Computed values

With binary-encounter-Bethe (BEB) theory on Hartree-Fock orbitals with an ωB97M-V threshold, we obtain for gaseous NHF2 (name: difluoroamine) (remark: not checked against measurements) a peak total electron-impact ionisation cross-section of 4.02 Å² and an electron energy at the ionization cross section maximum of 116 eV.

Calculations on gaseous B(CH2SiMe3)Cl2 (name: dichloro(trimethylsilylmethyl)borane) with binary-encounter-Bethe (BEB) theory on Hartree-Fock orbitals with an ωB97M-V threshold (remark: not checked against measurements) yield a peak total electron-impact ionisation cross-section of 21.7 Å² and an electron energy at the ionization cross section maximum of 72 eV.

With binary-encounter-Bethe (BEB) theory on Hartree-Fock orbitals with an ωB97M-V threshold, we obtain for gaseous cod (name: 1,5-cyclooctadiene) a peak total electron-impact ionisation cross-section of 19.0 Å².

With binary-encounter-Bethe (BEB) theory on Hartree-Fock orbitals with an ωB97M-V threshold, we obtain for gaseous Se(NH2) (name: amidoselenium) (remark: not checked against measurements; its ionization threshold is unsure) a peak total electron-impact ionisation cross-section of 6.88 Å² and an electron energy at the ionization cross section maximum of 64 eV.

Calculations on gaseous GaMe(OSiMe3) (name: methyl(trimethylsiloxo)gallium) with binary-encounter-Bethe (BEB) theory on Hartree-Fock orbitals with an ωB97M-V threshold (remark: not checked against measurements) yield a peak total electron-impact ionisation cross-section of 19.0 Å² and an electron energy at the ionization cross section maximum of 75 eV.

Calculations on gaseous Ir(MeCp)(CO)2 (name: dicarbonyl(methylcyclopentadienyl)iridium) with binary-encounter-Bethe (BEB) theory on Hartree-Fock orbitals with an ωB97M-V threshold (remark: not checked against measurements; Hartree-Fock's electronic state may differ from DFT's) yield a peak total electron-impact ionisation cross-section of 23.1 Å² and an electron energy at the ionization cross section maximum of 81 eV.

Calculations on gaseous Ga(NHMe)3 (name: tris(methylamido)gallium) with binary-encounter-Bethe (BEB) theory on Hartree-Fock orbitals with an ωB97M-V threshold (remark: not checked against measurements) yield a peak total electron-impact ionisation cross-section of 18.6 Å² and an electron energy at the ionization cross section maximum of 77 eV.

With binary-encounter-Bethe (BEB) theory on Hartree-Fock orbitals with an ωB97M-V threshold, we obtain for gaseous ZrH2Cl2 (name: dichlorodihydridozirconium) (remark: not checked against measurements; Hartree-Fock's electronic state may differ from DFT's) a peak total electron-impact ionisation cross-section of 10.9 Å² and an electron energy at the ionization cross section maximum of 70 eV.